{"compound": "ordered Hf0.5Zr0.5O2", "space_group": "Pc, No. 7", "system": "Sr substitutional on Hf neighboring an O vacancy defect, polar orthorhombic phase, Hf and Zr in alternate (001) planes, charge -1, spin 1/2, on the O site with 2 Hf and 1 Zr at a mean 2.11 Å, about C1 symmetry, nucleus: Sr with 7 O at 2.33 to 2.89 Å, part of the defect, 3.67 Å from the atom with the most spin", "method": "r²SCAN on HSE06 geometries", "remark": "the sign means little, as η is near 1", "quadrupole coupling eQVzz/h of ⁸⁷Sr [MHz]": 72.1}